## Ti₃Sc₂Si₄(302̄) slab in P2₁/c
DFT-r2SCAN results
work function: 3.87 eV

## IrRhCa₂O₆(310) slab in C2/m
DFT-r2SCAN results
work function: 3.84 eV

## FeMn₃(311) slab in P4/mmm
DFT-r2SCAN results
work function: 4.05 eV

## Zr₂BiO₂(001) slab in I4/mmm
DFT-r2SCAN results
work function: 5.07 eV

## YPt2Zn4 in P42/mnm, (211) surface
DFT-r2SCAN results
work function: 4.17 eV

## C14 Co₂Mg(101̄2) slab
DFT-r2SCAN results
work function: 3.78 eV

## GaTcRu₂(111) slab in Fm3̄m
DFT-r2SCAN results
work function: 4.76 eV

## HfNi2ZnAl4 in I4/mmm, (114) surface, no spin
DFT-r2SCAN results
work function: 4.35 eV

## Ag₆BaGe₂(103) slab in P4/mmm
r2SCAN+rVV10 results
work function: 3.81 eV

## Sc4GeS2 in I4/mmm, (100) surface
DFT-r2SCAN results
work function: 3.38 eV

## HfTe5 in Cmcm, (010) surface
r2SCAN+D4 results
work function: 4.48 eV

## Bi₆Al₂Ca₅(100) slab in Pbam
DFT-r2SCAN results
work function: 3.57 eV

## Sn₄Pd₂Pr(201) slab in Cmcm
r2SCAN+rVV10 results
work function: 4.17 eV

## FeCo₂Si(210) slab in Fm3̄m
DFT-r2SCAN results
work function: 4.45 eV

## In₄TiLi₃(110) slab in P4/mmm
DFT-r2SCAN results
work function: 3.87 eV

## MgTm₂Ge₂(301) slab in P4/mbm
DFT-r2SCAN results
work function: 3.71 eV

## Pt₂DySi₂(103) slab in P4/nmm
DFT-r2SCAN results
work function: 4.31 eV

## Nb₂SiC(101̄2) slab in P6₃/mmc
DFT-r2SCAN results
work function: 3.65 eV

## fcc Ni(110) slab
DFT-r2SCAN results
work function: 4.49 eV
measured: work function 5.04 eV (fcc, single crystal, (110) face, photoemission)

## Sc₄YO(021) slab in Cmcm
DFT-r2SCAN results
work function: 3.05 eV

## InTe(111) slab in Fm3̄m
r2SCAN+rVV10 results
work function: 4.12 eV

## NbZr₂Si₂(310) slab in P4/mbm
DFT-r2SCAN results
work function: 4.03 eV

## Ni₃Co₄(0001) slab in P6₃/m
r2SCAN+rVV10 results
work function: 5.05 eV

## GaZnGd(101̄2) slab in P6₃/mmc
DFT-r2SCAN results
work function: 3.60 eV